Relaxed structures from a DFT study of Si substituting for Ti at the Σ3 (112)[1-10] symmetric tilt grain boundary in rock-salt TiN

They can include metastable forms and reference structures, such as a clean host or a free molecule. Learned potentials proposed many of the starting structures, and made any amorphous part.

A periodic cell (N120SiTi119), relaxed in r2SCAN with the first 40 atoms held:
240
Lattice="5.9852 7.3304 0 -5.9852 7.3304 0 0 0 26.7566" pbc="T T T"
Ti -2.244 3.867 0
Ti 0.748 3.867 0
N -5.237 7.582 0
N -2.244 7.582 0
N 0.748 7.582 0
N 3.741 7.582 0
Ti -2.244 11.197 0
Ti 0.748 11.197 0
N -3.741 4.885 1.202
N -0.748 4.885 1.202
N 2.244 4.885 1.202
N -0.748 12.215 1.202
Ti -0.748 1.259 1.251
Ti -3.741 8.589 1.251
Ti -0.748 8.589 1.251
Ti 2.244 8.589 1.251
Ti -2.244 6.134 1.818
Ti 0.748 6.134 1.818
Ti 3.741 6.134 1.818
Ti 0.748 13.464 1.818
N 0.748 2.503 1.904
N -2.244 9.833 1.904
N 0.748 9.833 1.904
N 3.741 9.833 1.904
N 0.748 2.503 24.853
Ti -2.244 6.134 24.939
Ti 0.748 6.134 24.939
Ti 3.741 6.134 24.939
N -2.244 9.833 24.853
N 0.748 9.833 24.853
N 3.741 9.833 24.853
Ti 0.748 13.464 24.939
Ti -0.748 1.259 25.505
Ti -3.741 8.589 25.505
Ti -0.748 8.589 25.505
Ti 2.244 8.589 25.505
N -3.741 4.885 25.555
N -0.748 4.885 25.555
N 2.244 4.885 25.555
N -0.748 12.215 25.555
Ti -0.747 3.675 2.78
Ti 2.245 3.674 2.781
N -3.742 7.317 2.794
N -0.748 7.316 2.794
N 2.245 7.317 2.794
N 5.237 7.318 2.793
Ti -0.747 11.004 2.781
Ti 2.246 11.004 2.781
N -2.245 4.91 3.645
N 0.748 4.91 3.645
N 3.741 4.911 3.642
N 0.748 12.242 3.642
Ti 0.749 1.23 3.691
Ti -2.244 8.556 3.69
Ti 0.748 8.556 3.69
Ti 3.741 8.56 3.691
N -0.749 2.453 4.54
Ti -3.74 6.13 4.484
Ti -0.749 6.129 4.484
Ti 2.243 6.129 4.484
N -3.741 9.783 4.54
N -0.749 9.783 4.539
N 2.244 9.783 4.54
Ti -0.748 13.462 4.483
Ti -2.24 3.666 5.407
Ti 0.745 3.666 5.407
N -5.236 7.332 5.391
N -2.244 7.329 5.394
N 0.748 7.329 5.394
N 3.739 7.331 5.391
Ti -2.246 11 5.403
Ti 0.752 11 5.403
N -3.741 4.896 6.229
N -0.749 4.894 6.236
N 2.244 4.896 6.229
Ti -3.74 8.567 6.247
Ti -0.747 8.563 6.247
Ti 2.246 8.567 6.247
N -0.749 12.228 6.225
Ti -0.747 1.233 6.254
N 0.748 2.438 7.128
Ti -2.248 6.091 7.104
Ti 0.748 6.091 7.104
Ti 3.74 6.1 7.103
N -2.248 9.762 7.121
N 0.751 9.762 7.121
N 3.74 9.768 7.128
Ti 0.745 13.43 7.103
N 5.236 7.348 7.949
Ti -0.75 10.986 7.934
Ti -0.75 3.661 7.966
Ti 2.248 3.667 7.954
N -3.743 7.33 7.962
N -0.749 7.324 7.962
N 2.245 7.33 7.962
Ti 2.238 10.997 7.953
N -2.248 4.874 8.822
N 0.751 4.874 8.821
N 3.74 4.889 8.806
N 0.747 12.219 8.806
Ti 0.759 1.214 8.876
Ti -2.256 8.53 8.864
Ti 0.758 8.529 8.864
Ti 3.729 8.545 8.875
Ti -0.75 13.459 9.63
N -0.749 2.425 9.729
Ti -3.732 6.111 9.677
Ti -0.749 6.094 9.672
Ti 2.233 6.111 9.676
N -3.734 9.749 9.726
N -0.749 9.746 9.678
N 2.237 9.749 9.726
Ti -2.23 11.003 10.54
Ti 0.729 11.003 10.539
Ti -2.263 3.653 10.594
Ti 0.762 3.653 10.594
N -5.233 7.348 10.575
N -2.263 7.326 10.557
N 0.765 7.326 10.557
N 3.735 7.348 10.575
N -0.749 12.221 11.308
Ti -0.749 8.47 11.399
Ti -0.749 1.237 11.511
N -3.766 4.823 11.48
N -0.749 4.82 11.464
N 2.267 4.823 11.48
Ti -3.741 8.505 11.579
Ti 2.242 8.505 11.578
Ti -2.246 6.067 12.128
Ti 0.749 6.067 12.128
Ti 3.778 6.07 12.104
Ti 0.709 13.4 12.104
N 0.764 2.45 12.178
N -2.145 9.792 12.168
N 0.649 9.791 12.168
N 3.724 9.78 12.178
Ti -0.748 3.452 13.379
Ti 2.273 3.476 13.38
N -0.749 7.02 13.379
N 5.236 6.988 13.379
N -3.741 7.1 13.379
N 2.242 7.1 13.379
Si -0.748 10.205 13.379
Ti 2.215 10.806 13.379
N 0.765 2.448 14.579
Ti -2.245 6.066 14.629
Ti 0.749 6.066 14.628
N -2.145 9.791 14.588
N 0.649 9.79 14.589
N 3.724 9.779 14.579
Ti 3.78 6.069 14.652
Ti 0.711 13.4 14.653
Ti -0.749 1.237 15.245
Ti -3.74 8.504 15.178
Ti 2.242 8.504 15.177
N -3.765 4.822 15.277
N -0.749 4.819 15.293
N 2.268 4.822 15.277
Ti -0.748 8.469 15.357
N -0.748 12.22 15.449
Ti -2.263 3.652 16.162
Ti 0.763 3.652 16.162
N -5.233 7.347 16.181
N -2.262 7.325 16.2
N 0.765 7.325 16.2
N 3.735 7.347 16.181
Ti -2.229 11.001 16.217
Ti 0.729 11.002 16.218
N -0.749 2.425 17.028
N -3.734 9.748 17.031
N 2.237 9.748 17.031
Ti -3.731 6.109 17.08
Ti -0.749 6.093 17.084
Ti 2.233 6.109 17.08
N -0.748 9.745 17.079
Ti -0.75 13.458 17.127
Ti 0.759 1.213 17.881
N -2.248 4.873 17.935
N 0.751 4.873 17.935
Ti -2.255 8.529 17.893
Ti 0.758 8.528 17.893
Ti 3.729 8.544 17.882
N 3.741 4.888 17.951
N 0.748 12.219 17.951
Ti -0.75 3.661 18.79
Ti 2.248 3.666 18.803
N -3.743 7.33 18.795
N -0.748 7.324 18.795
N 2.246 7.329 18.795
N 5.237 7.348 18.808
Ti -0.749 10.985 18.823
Ti 2.239 10.996 18.803
N 0.748 2.437 19.629
N -2.248 9.761 19.636
N 0.751 9.762 19.636
N 3.74 9.768 19.628
Ti -2.248 6.09 19.652
Ti 0.749 6.09 19.653
Ti 3.74 6.099 19.654
Ti 0.745 13.429 19.653
Ti -0.747 1.233 20.503
N -3.741 4.895 20.528
N -0.748 4.893 20.52
N 2.244 4.895 20.528
Ti -3.74 8.566 20.51
Ti -0.747 8.563 20.51
Ti 2.246 8.567 20.51
N -0.748 12.228 20.532
Ti -2.24 3.666 21.35
Ti 0.746 3.666 21.35
N -5.236 7.332 21.365
N -2.244 7.328 21.363
N 0.748 7.328 21.363
N 3.74 7.331 21.366
Ti -2.246 10.999 21.354
Ti 0.752 10.999 21.354
N -0.748 2.453 22.217
N -3.74 9.783 22.216
N -0.748 9.783 22.217
N 2.244 9.783 22.216
Ti -3.739 6.129 22.272
Ti -0.748 6.129 22.272
Ti 2.243 6.129 22.272
Ti -0.748 13.462 22.273
Ti 0.749 1.23 23.066
N -2.245 4.91 23.112
N 0.748 4.91 23.112
N 3.741 4.911 23.115
Ti -2.244 8.556 23.067
Ti 0.748 8.556 23.067
Ti 3.742 8.56 23.066
N 0.748 12.241 23.114
Ti -0.746 3.675 23.977
Ti 2.246 3.673 23.976
N -3.741 7.317 23.962
N -0.748 7.316 23.962
N 2.246 7.317 23.962
N 5.237 7.318 23.963
Ti -0.747 11.003 23.977
Ti 2.246 11.004 23.976

A slab (N120SiTi119), relaxed in r2SCAN with the first 40 atoms held:
240
Lattice="5.9852 7.3304 0 -5.9852 7.3304 0 0 0 39.68" pbc="T T F"
N 0.75 2.449 18.361
N -2.242 9.779 18.361
N 0.75 9.779 18.361
N 3.743 9.779 18.361
Ti -2.242 6.079 18.452
Ti 0.75 6.079 18.452
Ti 3.743 6.079 18.452
Ti 0.75 13.409 18.452
Ti -0.746 1.208 19.021
Ti -3.738 8.538 19.021
Ti -0.746 8.538 19.021
Ti 2.247 8.538 19.021
N -3.738 4.833 19.073
N -0.746 4.833 19.073
N 2.247 4.832 19.073
N -0.746 12.163 19.073
Ti -2.242 3.813 20.274
Ti 0.75 3.812 20.274
N -5.235 7.529 20.27
N -2.242 7.529 20.27
N 0.75 7.529 20.27
N 3.743 7.529 20.27
Ti -2.242 11.143 20.274
Ti 0.75 11.143 20.274
Ti -0.746 1.197 21.525
N -3.738 4.823 21.477
N -0.746 4.823 21.477
N 2.247 4.823 21.477
Ti -3.738 8.526 21.525
Ti -0.746 8.527 21.525
Ti 2.247 8.527 21.525
N -0.746 12.153 21.477
Ti -2.242 6.064 22.105
Ti 0.75 6.064 22.105
Ti 3.743 6.064 22.105
Ti 0.75 13.394 22.105
N 0.75 2.441 22.181
N -2.242 9.771 22.181
N 0.75 9.771 22.181
N 3.743 9.771 22.181
N -2.244 4.749 6.506
N 0.749 4.749 6.506
N 3.741 4.749 6.506
N 0.749 12.079 6.506
Ti -0.748 3.739 7.164
Ti 2.245 3.739 7.164
Ti -0.748 11.069 7.164
Ti 2.245 11.069 7.164
N 0.749 2.36 7.962
Ti -2.244 5.985 7.98
Ti 0.749 5.985 7.98
Ti 3.742 5.985 7.98
N -2.244 9.69 7.962
N 0.749 9.69 7.962
N 3.742 9.69 7.962
Ti 0.749 13.315 7.98
Ti -0.748 1.243 8.804
N -3.74 4.858 8.836
N -0.747 4.858 8.836
N 2.245 4.858 8.836
Ti -3.741 8.573 8.804
Ti -0.748 8.573 8.804
Ti 2.245 8.573 8.804
N -0.747 12.189 8.835
N -5.236 7.305 9.666
N -2.244 7.305 9.666
N 0.749 7.305 9.666
N 3.742 7.305 9.666
Ti -2.244 3.632 9.751
Ti 0.749 3.632 9.751
Ti -2.244 10.962 9.751
Ti 0.749 10.962 9.751
N -0.747 2.373 10.541
Ti -3.741 6.089 10.546
Ti -0.748 6.089 10.546
Ti 2.245 6.089 10.546
N -3.74 9.704 10.541
N -0.747 9.704 10.541
N 2.245 9.704 10.541
Ti -0.748 13.419 10.546
Ti 0.749 1.161 11.395
N -2.243 4.854 11.435
N 0.749 4.854 11.435
N 3.742 4.854 11.435
Ti -2.244 8.491 11.396
Ti 0.749 8.491 11.396
Ti 3.742 8.492 11.395
N 0.749 12.184 11.435
Ti -0.748 3.614 12.298
Ti 2.245 3.614 12.298
N -3.74 7.286 12.283
N -0.747 7.286 12.283
N 2.245 7.286 12.283
N 5.238 7.286 12.283
Ti -0.748 10.944 12.298
Ti 2.245 10.944 12.298
N 0.749 2.394 13.141
N -2.243 9.725 13.141
N 0.749 9.725 13.141
N 3.742 9.725 13.141
Ti -2.244 6.051 13.15
Ti 0.749 6.051 13.15
Ti 3.741 6.051 13.15
Ti 0.749 13.382 13.15
Ti -0.746 1.19 14.017
N -3.74 4.849 14.022
N -0.747 4.849 14.022
N 2.246 4.849 14.022
Ti -3.739 8.52 14.017
Ti -0.746 8.52 14.017
Ti 2.247 8.52 14.017
N -0.747 12.179 14.022
Ti -2.242 3.622 14.861
Ti 0.75 3.622 14.861
N -5.235 7.28 14.865
N -2.242 7.28 14.865
N 0.75 7.28 14.865
N 3.743 7.28 14.865
Ti -2.242 10.952 14.861
Ti 0.75 10.952 14.861
N -0.746 2.405 15.724
N -3.739 9.735 15.724
N -0.746 9.735 15.724
N 2.246 9.735 15.724
Ti -3.739 6.083 15.78
Ti -0.746 6.082 15.779
Ti 2.247 6.082 15.78
Ti -0.746 13.413 15.78
Ti 0.751 1.176 16.569
N -2.242 4.862 16.621
N 0.75 4.862 16.621
N 3.743 4.862 16.621
Ti -2.242 8.507 16.569
Ti 0.751 8.507 16.569
Ti 3.743 8.506 16.569
N 0.75 12.192 16.621
Ti -0.746 3.625 17.488
Ti 2.247 3.626 17.488
N -3.739 7.269 17.475
N -0.746 7.269 17.475
N 2.246 7.269 17.475
N 5.239 7.269 17.475
Ti -0.746 10.956 17.488
Ti 2.247 10.956 17.488
Ti -0.746 3.608 23.063
Ti 2.248 3.611 23.06
N -3.738 7.261 23.07
N -0.746 7.261 23.072
N 2.245 7.261 23.07
N 5.239 7.261 23.074
Ti -0.745 10.939 23.054
Ti 2.246 10.94 23.061
N -2.242 4.851 23.929
N 0.751 4.851 23.929
N 3.742 4.853 23.924
N 0.752 12.183 23.925
Ti 0.751 1.173 23.973
Ti -2.243 8.503 23.976
Ti 0.751 8.503 23.976
Ti 3.744 8.503 23.972
N -0.746 2.397 24.827
Ti -3.735 6.085 24.757
Ti -0.745 6.081 24.765
Ti 2.245 6.086 24.758
N -3.74 9.723 24.826
N -0.746 9.723 24.826
N 2.248 9.724 24.827
Ti -0.745 13.406 24.772
Ti -2.247 3.618 25.689
Ti 0.755 3.618 25.689
N -5.235 7.27 25.681
N -2.244 7.267 25.684
N 0.751 7.267 25.684
N 3.743 7.271 25.681
Ti -2.241 10.948 25.678
Ti 0.749 10.949 25.677
Ti -0.747 1.172 26.536
N -3.74 4.837 26.524
N -0.746 4.836 26.53
N 2.246 4.837 26.524
Ti -3.74 8.493 26.537
Ti -0.746 8.489 26.537
Ti 2.246 8.493 26.536
N -0.747 12.173 26.502
N 0.751 2.392 27.405
Ti -2.247 6.045 27.399
Ti 0.753 6.045 27.4
Ti 3.745 6.032 27.386
N -2.241 9.721 27.401
N 0.747 9.721 27.402
N 3.74 9.722 27.405
Ti 0.747 13.362 27.386
N -0.747 7.288 28.243
Ti -0.747 10.971 28.242
Ti -0.746 3.586 28.293
Ti 2.245 3.586 28.295
N -3.74 7.29 28.251
N 2.246 7.29 28.251
N 5.239 7.288 28.251
Ti 2.247 10.916 28.295
Ti 0.765 1.197 29.14
N -2.247 4.805 29.138
N 0.753 4.805 29.138
N 3.755 4.804 29.124
Ti 3.724 8.527 29.139
N 0.737 12.134 29.125
Ti -2.199 8.522 29.164
Ti 0.704 8.523 29.166
Ti -3.79 6.038 29.917
Ti 2.295 6.037 29.918
Ti -0.748 6.081 29.93
Ti -0.747 13.387 29.949
N -0.747 2.4 30.021
N -3.722 9.729 30.034
N 2.228 9.728 30.035
N -0.747 9.763 29.968
N -2.293 7.237 30.786
N 0.799 7.237 30.787
Ti -2.203 10.979 30.842
Ti 0.71 10.98 30.842
Ti -2.252 3.699 30.86
Ti 0.758 3.7 30.86
N -5.236 7.296 30.855
N 3.741 7.296 30.855
Ti -0.747 1.072 31.707
N -3.74 4.808 31.713
N -0.747 4.82 31.73
N 2.246 4.808 31.713
Ti -3.653 8.395 31.689
Ti 2.158 8.394 31.689
N -0.747 12.143 31.7
Ti -2.216 6.173 32.444
Ti 0.72 6.173 32.445
Ti 3.715 6.172 32.515
Ti 0.775 13.502 32.515
Si -0.748 8.839 32.679
N -3.708 7.19 33.157
N 2.214 7.19 33.158
N 5.238 7.176 33.17
N -0.747 7.234 33.251

A slab (N120SiTi119), relaxed in r2SCAN with the first 40 atoms held:
240
Lattice="5.9852 7.3304 0 -5.9852 7.3304 0 0 0 39.68" pbc="T T F"
N 0.75 2.449 18.361
N -2.242 9.779 18.361
N 0.75 9.779 18.361
N 3.743 9.779 18.361
Ti -2.242 6.079 18.452
Ti 0.75 6.079 18.452
Ti 3.743 6.079 18.452
Ti 0.75 13.409 18.452
Ti -0.746 1.208 19.021
Ti -3.738 8.538 19.021
Ti -0.746 8.538 19.021
Ti 2.247 8.538 19.021
N -3.738 4.833 19.073
N -0.746 4.833 19.073
N 2.247 4.832 19.073
N -0.746 12.163 19.073
Ti -2.242 3.813 20.274
Ti 0.75 3.812 20.274
N -5.235 7.529 20.27
N -2.242 7.529 20.27
N 0.75 7.529 20.27
N 3.743 7.529 20.27
Ti -2.242 11.143 20.274
Ti 0.75 11.143 20.274
Ti -0.746 1.197 21.525
N -3.738 4.823 21.477
N -0.746 4.823 21.477
N 2.247 4.823 21.477
Ti -3.738 8.526 21.525
Ti -0.746 8.527 21.525
Ti 2.247 8.527 21.525
N -0.746 12.153 21.477
Ti -2.242 6.064 22.105
Ti 0.75 6.064 22.105
Ti 3.743 6.064 22.105
Ti 0.75 13.394 22.105
N 0.75 2.441 22.181
N -2.242 9.771 22.181
N 0.75 9.771 22.181
N 3.743 9.771 22.181
N -2.244 4.156 6.116
N 3.741 4.724 6.51
N 0.74 4.767 6.523
N 0.756 12.097 6.523
Ti -0.817 3.7 7.118
Ti 2.219 3.722 7.146
Ti 2.314 11.03 7.118
Ti -0.722 11.052 7.147
N 0.756 2.344 7.965
Ti 0.728 5.891 8.026
Ti 3.741 5.964 7.978
N -2.244 9.678 7.989
N 0.741 9.674 7.965
Ti 0.769 13.221 8.027
N 3.741 9.689 8.063
Ti -0.728 1.26 8.812
N -3.769 4.819 8.837
N -0.719 4.819 8.837
N 2.24 4.844 8.828
Ti 2.225 8.59 8.812
N -0.743 12.174 8.829
Ti -3.699 8.605 8.916
Ti -0.789 8.605 8.915
N -5.213 7.295 9.649
N 0.725 7.295 9.649
Ti -2.245 3.666 9.725
N -2.244 7.35 9.689
N 3.741 7.286 9.673
Ti -2.245 10.998 9.739
Ti 0.759 3.61 9.768
Ti 0.737 10.94 9.768
N -0.75 2.372 10.539
Ti -3.686 6.097 10.496
Ti -0.804 6.097 10.495
Ti 2.221 6.086 10.548
N 2.248 9.703 10.539
Ti -0.726 13.417 10.548
N -3.729 9.714 10.564
N -0.759 9.713 10.564
Ti 0.74 1.143 11.396
N -2.243 4.854 11.423
N 0.743 4.857 11.428
N 3.742 4.857 11.438
Ti 0.758 8.472 11.396
Ti 3.742 8.491 11.387
N 0.755 12.188 11.428
Ti -2.244 8.523 11.472
Ti -0.744 3.623 12.281
Ti 2.243 3.601 12.296
N -3.737 7.284 12.284
N -0.75 7.283 12.283
N 2.246 7.282 12.287
N 5.237 7.282 12.287
Ti -0.744 10.932 12.296
Ti 2.241 10.954 12.281
N 0.744 2.395 13.146
Ti -2.243 6.043 13.141
Ti 0.739 6.051 13.142
Ti 3.74 6.058 13.143
N 0.754 9.726 13.145
N 3.742 9.728 13.137
Ti 0.757 13.381 13.143
N -2.244 9.736 13.172
Ti -0.743 1.187 14.018
N -3.739 4.847 14.02
N -0.748 4.847 14.02
N 2.244 4.847 14.02
Ti -3.739 8.517 14.023
Ti -0.747 8.517 14.023
Ti 2.243 8.518 14.016
N -0.745 12.177 14.02
Ti -2.242 3.62 14.857
Ti 0.744 3.63 14.867
N -5.235 7.276 14.865
N -2.243 7.279 14.865
N 0.75 7.277 14.864
N 3.743 7.28 14.862
Ti -2.241 10.951 14.856
Ti 0.757 10.959 14.868
N -0.747 2.405 15.722
N -3.741 9.737 15.727
N -0.744 9.737 15.727
N 2.247 9.735 15.722
Ti -3.737 6.086 15.781
Ti -0.747 6.086 15.781
Ti 2.247 6.086 15.782
Ti -0.746 13.416 15.781
Ti 0.748 1.177 16.57
N -2.243 4.862 16.619
N 0.75 4.863 16.622
N 3.743 4.86 16.619
Ti -2.241 8.507 16.579
Ti 0.753 8.507 16.569
Ti 3.742 8.507 16.565
N 0.75 12.193 16.622
Ti -0.747 3.624 17.487
Ti 2.246 3.624 17.489
N -3.74 7.269 17.475
N -0.745 7.268 17.475
N 2.248 7.269 17.476
N 5.238 7.269 17.476
Ti -0.745 10.955 17.488
Ti 2.248 10.955 17.487
Ti -0.746 3.609 23.06
Ti 2.246 3.609 23.062
N -3.739 7.261 23.071
N -0.745 7.261 23.071
N 2.247 7.261 23.07
N 5.238 7.261 23.07
Ti -0.744 10.939 23.062
Ti 2.248 10.94 23.06
N -2.242 4.853 23.927
N 0.751 4.854 23.926
N 3.743 4.854 23.927
N 0.749 12.184 23.926
Ti 0.75 1.172 23.973
Ti -2.243 8.502 23.976
Ti 0.751 8.502 23.973
Ti 3.743 8.5 23.976
N -0.744 2.396 24.827
Ti -3.74 6.078 24.762
Ti -0.744 6.078 24.763
Ti 2.248 6.084 24.765
N -3.738 9.728 24.824
N -0.747 9.727 24.824
N 2.245 9.726 24.827
Ti -0.748 13.414 24.765
Ti -2.243 3.62 25.684
Ti 0.755 3.625 25.684
N -5.235 7.27 25.682
N -2.243 7.27 25.679
N 0.75 7.27 25.682
N 3.743 7.269 25.686
Ti -2.242 10.958 25.686
Ti 0.745 10.957 25.684
Ti -0.748 1.165 26.533
N -3.742 4.838 26.521
N -0.745 4.838 26.521
N 2.246 4.838 26.531
Ti -3.743 8.504 26.526
Ti -0.743 8.504 26.526
Ti 2.247 8.496 26.533
N -0.747 12.168 26.531
N 0.751 2.393 27.403
Ti -2.244 6.039 27.375
Ti 0.751 6.042 27.39
Ti 3.742 6.036 27.384
N -2.244 9.727 27.401
N 0.748 9.723 27.403
N 3.742 9.724 27.404
Ti 0.746 13.372 27.39
N -3.746 7.29 28.233
N -0.741 7.289 28.233
Ti -0.739 3.596 28.271
Ti 2.249 3.592 28.305
N 2.25 7.29 28.253
N 5.235 7.29 28.253
Ti -0.75 10.922 28.304
Ti 2.237 10.926 28.271
N -2.243 4.806 29.114
N 0.753 4.812 29.137
Ti -2.244 8.506 29.116
Ti 3.741 8.529 29.143
N 0.746 12.143 29.138
Ti 0.746 1.199 29.151
N 3.742 4.829 29.151
Ti 0.751 8.529 29.152
Ti -3.746 6.065 29.923
Ti -0.742 6.065 29.923
N -0.738 2.405 30.014
Ti 2.229 6.077 29.962
N -3.721 9.748 30.03
N -0.766 9.748 30.031
N 2.237 9.735 30.015
Ti -0.732 13.406 29.961
Ti -2.244 3.638 30.814
N -2.244 7.274 30.796
Ti 0.732 3.697 30.868
N -5.235 7.291 30.857
N 0.748 7.29 30.857
N 3.741 7.306 30.871
Ti 0.766 11.027 30.868
Ti -2.243 11.067 30.887
Ti -3.719 8.436 31.619
Ti -0.767 8.436 31.62
Ti -0.731 1.089 31.719
N -3.748 4.779 31.732
N -0.738 4.779 31.733
N 2.246 4.821 31.732
Ti 2.229 8.419 31.72
N -0.747 12.151 31.733
Ti -2.244 6.027 32.347
Ti 0.704 6.198 32.54
Ti 3.741 6.192 32.547
Ti 0.793 13.528 32.54
N 2.218 7.191 33.196
N 5.265 7.191 33.195
N -3.621 7.18 33.308
N -0.867 7.18 33.309
Si -2.244 8.15 33.98
